PBEsol on HSE06 geometries run on diamond cubic silicon, substitutional Mg (MgSi), 0 charge state, spin-1, near-C_3v symmetry finished: N↑ − N↓ summed over all Mg atoms = 0.17 electrons, N↑ − N↓ summed over all Si atoms = 1.83 electrons
PBEsol on HSE06 geometries run on anatase (titanium dioxide), Mg on the Ti site (MgTi), net charge -1, spin state S = 1/2, defect symmetry ~C2v (remark: this charge is never the stable one) finished: N↑ − N↓ summed over all Mg atoms = 0.00 electrons, N↑ − N↓ summed over all O atoms = 1.06 electrons, N↑ − N↓ summed over all Ti atoms = -0.06 electrons
HSE06 run on β-Si3N4 [P63/m], Mg on Si's site next to O on N's site, charge 0, spin 1/2, on the N site with 3 Si at a mean 1.74 Å, about C1 symmetry finished: N↑ − N↓ summed over all Mg atoms = 0.00 electrons, N↑ − N↓ summed over all N atoms = 0.99 electrons, N↑ − N↓ summed over all O atoms = 0.00 electrons, N↑ − N↓ summed over all Si atoms = 0.01 electrons
r²SCAN on HSE06 geometries run on quartz (silica) [P3_221], vacancy–Mg complex (VO–MgSi), defect charge -1, electron spin 1/2, point symmetry ~C1 finished: N↑ − N↓ summed over all Mg atoms = 0.08 electrons, N↑ − N↓ summed over all O atoms = 0.25 electrons, N↑ − N↓ summed over all Si atoms = 0.66 electrons